Simulation summary

According to r²SCAN+rVV10 and r²SCAN, monoclinic BaAl₂As₂ (P2₁/c) has a dimensionless Fröhlich hole–phonon coupling constant of 0.804, a hole-polaron binding energy Eb of 17 meV, a h⁺ polaron eff. mass of 0.60 mₑ and an effective longitudinal optical phonon frequency of 21 meV.
According to r2SCAN, triclinic PbBiVO₅ (P1̄) has a dimensionless Fröhlich hole–phonon coupling constant of 4.40, a hole-polaron binding energy Eb of 213 meV, a h⁺ polaron eff. mass of 6.8 mₑ and an effective longitudinal optical phonon frequency of 45 meV.
At the r2SCAN level, monoclinic dibismuth trimolybdenum dodecaoxide (Bi₂Mo₃O₁₂) (C2/c) shows a dimensionless Fröhlich hole–phonon coupling constant of 3.78, a hole-polaron binding energy Eb of 187 meV, a h⁺ polaron eff. mass of 3.8 mₑ and an effective longitudinal optical phonon frequency of 47 meV.
According to r²SCAN+rVV10 and r²SCAN, hexagonal LiMnO₄·3H₂O (P6₃mc) has a dimensionless Fröhlich hole–phonon coupling constant of 13.0 and an effective longitudinal optical phonon frequency of 65 meV.
At the r2SCAN level, monoclinic magnesium pyrovanadate (Mg₂V₂O₇) (C2/m) shows a dimensionless Fröhlich hole–phonon coupling constant of 5.73 and an effective longitudinal optical phonon frequency of 61 meV.
According to r²SCAN+rVV10 and r²SCAN, rhombohedral SrCa₈Bi₆ (R3̄) has a dimensionless Fröhlich hole–phonon coupling constant of 0.888, a hole-polaron binding energy Eb of 18 meV, a h⁺ polaron eff. mass of 0.40 mₑ and an effective longitudinal optical phonon frequency of 20 meV.
At the r2SCAN level, orthorhombic gallium orthoniobate (GaNbO₄) (Pnc2) shows a dimensionless Fröhlich hole–phonon coupling constant of 3.89, a hole-polaron binding energy Eb of 318 meV and an effective longitudinal optical phonon frequency of 77 meV.
At the r²SCAN+rVV10 and r²SCAN level, La3InS6 (Cmc21) shows a dimensionless Fröhlich hole–phonon coupling constant of 2.65, a hole-polaron binding energy Eb of 98 meV, a h⁺ polaron eff. mass of 3.4 mₑ and an effective longitudinal optical phonon frequency of 36 meV.
At the r²SCAN+rVV10 and r²SCAN level, triclinic C₆H₁₂MgO₁₄P₂ (P1̄) shows a dimensionless Fröhlich hole–phonon coupling constant of 6.87 and an effective longitudinal optical phonon frequency of 82 meV.
At the r2SCAN level, type-II clathrate elemental silicon shows a dimensionless Fröhlich hole–phonon coupling constant of 0.001, a hole-polaron binding energy Eb of 0.037 meV, a h⁺ polaron eff. mass of 0.45 mₑ and an effective longitudinal optical phonon frequency of 35 meV.
At the r²SCAN+rVV10 and r²SCAN level, orthorhombic digallium tritelluride (Ga₂Te₃) (Imm2) shows a dimensionless Fröhlich hole–phonon coupling constant of 0.497, a hole-polaron binding energy Eb of 11 meV, a h⁺ polaron eff. mass of 0.69 mₑ and an effective longitudinal optical phonon frequency of 22 meV.
According to r2SCAN, triclinic LaB₂O₄Cl (P1̄) has a dimensionless Fröhlich hole–phonon coupling constant of 8.42 and an effective longitudinal optical phonon frequency of 49 meV.